{"compound": "SnZnAgNaS4", "space_group": "#82", "method": "HSE", "cell length a [Å]": 5.488, "c lattice constant [Å]": 12.74, "crystallographic density D_x [g/cm³]": 3.837, "⟨d_NN⟩ [Å]": 2.444, "smallest first-neighbour distance of zinc [Å]": 2.373, "maximum distance from Zn to its first-shell neighbors [Å]": 2.373}
{"compound": "hcp Cd", "system": "at 1.5 GPa", "method": "r²SCAN", "remark": "doubtful: the k-mesh, or the interpolation on it, may be too coarse", "cell length a [Å]": 3.008, "c lattice constant [Å]": 5.359, "crystallographic density D_x [g/cm³]": 8.888, "⟨d_NN⟩ [Å]": 3.008, "smallest first-neighbour distance of cadmium [Å]": 3.008, "maximum distance from Cd to its first-shell neighbors [Å]": 3.193, "observed": "Cd (hcp, P63/mmc) at ambient pressure: density 8642 kg/m³ (299 K); Cd (hexagonal, P63/mmc) at ambient pressure: a = 2.979, c = 5.619 Å"}